Simulation summary

Within PBEsol, germanium-doped ZrO2 in the polar Pca2_1 phase, Ge on 6.25% of cation sites (unstressed, disorder represented by a single Zr30Ge2O64 quasirandom cell) (remark: not checked against measurements) is found to have a calculated band gap (counting any defect levels) of 3.66 eV.

wurtzite AlN with 41.7% Sc on the cation sublattice (unstressed, disorder represented by a single Al28Sc20N48 quasirandom cell) was studied in LDA (remark: the same calculation in HSE06 missed its lab check), where its calculated band gap (counting any defect levels) equals 2.83 eV.

Within DD-PBE0 on r2SCAN+rVV10 geometries, rock-salt MgO with 2 Be for Mg in 16 formula units (lowest arrangement found, stress-free, space group Cc) (remark: not checked against measurements) is found to have a calculated band gap of 7.75 eV.

Within HSE06, polar o-HfO2 co-doped on the cation sublattice with Al (3.12%) and Nb (3.12%) (unstressed, disorder represented by a single Hf30AlNbO64 quasirandom cell) (remark: not checked against measurements) is found to have a calculated band gap (counting any defect levels) of 4.69 eV.

Within r2SCAN+rVV10, oxygen-deficient Al-doped rutile TiO2 (2 Ti-site Al and 1 O vacancy in 16 f.u.) (lowest arrangement found, (110) film at 0% biaxial strain, space group Fmm2) (remark: not checked against measurements; for one orientation of the dopants) is found to have a calculated band gap of 2.31 eV.

polar orthorhombic (Pca21) ZrO2 with Ca on 9.38% of the cation sites and compensating vacancies on 4.69% of the O sites (stress-free, one quasi-random Zr29Ca3O61 cell) was studied in r2SCAN+rVV10 (remark: not checked against measurements; the polar phase is strongly distorted), where its calculated band gap (counting any defect levels) equals 3.95 eV.

zincblende AlN with 45.8% Sc cation substitution (unstressed, disorder represented by a single Al26Sc22N48 quasirandom cell) was studied in HSE06 on r2SCAN+rVV10 geometries (remark: this method missed its lab check), where its calculated band gap (counting any defect levels) equals 3.87 eV.

ZrO2:Al (Pca2₁, 6.25% cation-site substitution, 1.56% of O sites vacant for charge balance) ((001) film, biaxial strain ε = -2%, one quasi-random cation arrangement in a Zr30Al2O63 cell) was studied in HSE06 on r2SCAN+rVV10 geometries (remark: not checked against measurements), where its calculated band gap (counting any defect levels) equals 5.20 eV.

Within LDA, La-doped tetragonal (P42/nmc) ZrO2 with La on 12.5% of cation sites and compensating vacancies on 3.12% of O sites (film constrained in plane to the (111) net of the polar phase, biaxially strained by -2%, own lowest-energy orientation, alloy modeled by one Zr28La4O62 SQS) (remark: not checked against measurements; the tetragonal cell is distorted, and is tetragonal only on average) is found to have a calculated band gap (counting any defect levels) of 3.87 eV.

rutile TiO2 with 1 Al for Ti and 1 F for O in 8 formula units (lowest arrangement found, (001) film at -2% biaxial strain, space group Cm) was studied in DD-PBE0 on r2SCAN+rVV10 geometries (remark: not checked against measurements), where its calculated band gap equals 3.44 eV.

Al-substituted Pbca HfO2 (antipolar orthorhombic), Al/(all cations) = 6.25%, compensating O vacancy site fraction = 1.56% (film constrained in plane to the (111) net of the polar phase, biaxially strained by +1%, own lowest-energy orientation, alloy modeled by one Hf30Al2O63 SQS) was studied in r2SCAN+rVV10 (remark: not checked against measurements), where its calculated band gap (counting any defect levels) equals 4.34 eV.

zinc blende Zn0.67Mg0.33O with Sn on 2.08% of the cation sites and compensating vacancies on 2.08% of the cation sites (stress-free, one quasi-random Zn30Mg16SnO48 cell) was studied in LDA (remark: the same calculation in HSE06 missed its lab check), where its calculated band gap (counting any defect levels) equals 0.99 eV.